Calculated properties

Q: What does r²SCAN with HSE06 band edges give for a native O interstitial (O_{i}) in schafarzikite-type zinc antimonite (remark: further charges may be stable)?
A: The ZPL energy for electron capture by the +2 charge state is 2.24 eV, the dFC (electron capture, initial charge state +2) is 0.89 eV, the avg. phonon energy (e⁻ capture at q = +2) is 51 meV, the configuration-coordinate crossing-point barrier for electron capture by the +2 charge state is 0.52 eV, the emission peak energy for radiative electron capture in charge state +2 is 1.36 eV and the PL band width W(300 K) for electron capture by the +2 state is 0.58 eV.

Q: What does r²SCAN with HSE06 band edges give for Sr vacancy in SrBe3O4 (space group P-62c) (in the growth that favours it most) (remark: further charges may be stable)?
A: The defect formation energy at the valence band maximum (q = -1) is 5.14 eV and the defect formation energy at the valence band maximum (q = -2) is 7.23 eV.

Task: estimate the HSE06 result for a (001) slab of Hg(OH)F (mercury hydroxyfluoride) (space group No. 19) (top layer OHF, then Hg, from the bulk band edges).
Answer: electron affinity 4.4 eV

Q: What does r²SCAN with HSE06 band edges give for Pd on the Zr site (Pd_{Zr}) in tetragonal zirconium(IV) oxide?
A: The number of unpaired electrons (q = +4) is 2, the number of unpaired electrons (q = +3) is 1, the number of unpaired electrons (q = +2) is 0.00, the number of unpaired electrons (q = 0) is 0.00, the number of unpaired electrons (q = -2) is 0.00 and the number of unpaired electrons (q = -3) is 1.

Q: What does PBE0 give for an In–Mg defect pair (In_{Hf}–Mg_{Hf}) in monoclinic hafnium(IV) oxide (space group No. 14) (remark: the host may rearrange around In_Hf–Mg_Hf(0); the host may rearrange around Mg_Hf(+1))?
A: The binding energy of the complex for In_{Hf}′ + Mg_{Hf}^{•} → (In_{Hf}-Mg_{Hf})^{×} (positive means attraction) is 0.91 eV.

Task: estimate the HSE06 result for a H interstitial (H_{i}) in SrCaF4 (space group No. 166).
Answer: transition level ε(-/+) measured from the VBM 6.03 eV and transition level ε(-/+) measured down from the CBM 3.01 eV

Task: estimate the r2SCAN result for the (010) surface of Ba3(CO3)Cl4 (space group Pnma) (ending in Cl over Ba and O).
Answer: outward displacement of the outermost Cl atoms relative to the slab centre 0.26 angstrom

Q: What does r2SCAN give for GdCuAs2(100) surface (space group No. 129) (top layer GdCuAs2, then GdCuAs2)?
A: The surface energy is 1.2 J/m².

Task: estimate the r²SCAN+rVV10 result for HgZn3Te4 (space group No. 31).
Answer: computed min. direct gap 1.18 eV and computed Eg (with SOC) 0.93 eV

Q: What does HSE06 give for the (172) surface of Sn2IF3 (space group Cmcm) (ending in Sn0.5I0.5 (out of Sn2IF3) over Sn1.5I0.5F3 (out of Sn2IF3) and Sn2IF3, from the bulk band edges)?
A: The electron affinity is 2.7 eV.

Task: estimate the r2SCAN result for NbSn2(001) surface (space group No. 70) (top layer a half layer of Sn, then Sn).
Answer: direction-averaged surface stress (tensile positive) 2.3 N/m

Task: estimate the HSE06 result for O on the N site (O_{N}) in Sr2NF (strontium nitride fluoride) (space group No. 227).
Answer: transition level ε(-/+) measured from the VBM 1.99 eV and transition level ε(-/+) measured down from the CBM 0.45 eV

Q: What does r²SCAN+rVV10 give for a (010) slab of Pb6O4(BO3)(NO3) (space group No. 59) (top layer Pb, then Pb and 2 O, from the bulk band edges)?
A: The electron affinity is 2.5 eV.

Task: estimate the HSE06 result for substitutional Au (Au_{Si}) in Si (elemental silicon) (remark: shallow levels aren't counted).
Answer: most positive stable net charge 1 e and q_min (most negative stable charge) -1 e

Task: estimate the r2SCAN result for a neutral Si vacancy (Vac_{Si}) in hexagonal vanadium disilicide (silicon-rich environment).
Answer: E_form 2.3 eV

Task: estimate the r2SCAN result for Zn2Sn2AsP3 (space group No. 5).
Answer: E_hull 3 meV atom⁻¹, crystal binding energy relative to isolated atoms 3.08 eV per atom, mass per unit volume 4.79 g/cm³ and spin-orbit-corrected formation energy per atom -0.267 eV per atom